With r²SCAN, we obtain for Pt substituting for Ni (next to 10 Cu and 2 Ni) in Ni5Cu7 (C2/m) (1 in 15) (remark: doubtful: two programs disagree under PBEsol) a net spin moment of the cell of 5.16 μB.
With BLYP, we obtain for the ZrPd6Au2 (100) surface (C2/m, No. 12) (4.2 Å film) a density of states within about 0.2 eV of the Fermi level of 1.016 states/eV per atom.
Calculations on a (100)-oriented slab of CaAuZn3 (about 8 Å thick) with r²SCAN yield a work function of 3.6 eV.
Calculations on a neutral vacancy on the F sublattice (V_F) in Rb2OsF6 (Fm-3m, No. 225) (36-atom cell) with GGA-PBEsol yield a density of states within about 0.4 eV of the Fermi level of 0.462 states/eV per atom, a spin polarisation near the Fermi level of -99.51 %, a net spin moment of the cell of 9 μB and a largest spin moment on one atom of 1.597 μB.
With GGA-PBEsol, we obtain for Ba8ZnHg3As2P6 (P1, No. 1) a density of 5.864 g/cm³, a mean distance to the nearest neighbour of 2.836 Å, a lattice constant a of 8.738 Å, a lattice constant b of 8.886 Å, a lattice constant c of 9.085 Å and a mean distance from Hg to its 4 nearest neighbours of 2.772 Å.
With HISS, we obtain for GaAl5P4As2 (P3m1, No. 156) a calculated widest gap near the Fermi level of 2.090 eV and a calculated gap between filled and empty levels of 2.090 eV.
Calculations on a (100)-oriented slab of YPd2Au8 (about 7 Å thick (on the ordered crystal's own axes), with Ag for the outermost Au) with HISS (remark: doubtful) yield a density of states within about 0.2 eV of the Fermi level of 0.286 states/eV per atom.
Calculations on the (100) surface of K2CdSiTe4 (I-42m) (8.5 Å film) with HSE yield an ionization potential of 5.9 eV.
With r²SCAN, we obtain for the Pd3As2 (010) surface (Ibam, No. 72) (5.1 Å film) a mean distance to the nearest neighbour of 2.425 Å, a distance between the film's outermost nuclei of 2.818 Å and a shortest distance between two atoms of 2.408 Å.
Calculations on the CoPt4 (10-11) surface (R-3m, No. 166) (7.1 Å film) with GGA-PBEsol yield a density of states within about 0.2 eV of the Fermi level of 1.484 states/eV per atom, a spin polarisation near the Fermi level of -17.07 % and a largest spin moment on one atom of 2.007 μB.
Calculations on Nb3Mo5 (Im-3m, No. 229) with r²SCAN yield a density of 9.595 g/cm³, a mean distance to the nearest neighbour of 2.773 Å, a lattice constant a of 6.403 Å and a mean distance from Nb to its 8 nearest neighbours of 2.773 Å.
Calculations on the CoI2O6 (001) surface (P21, No. 4) (9.3 Å film) with r²SCAN yield a net moment of 0.3 μB per atom.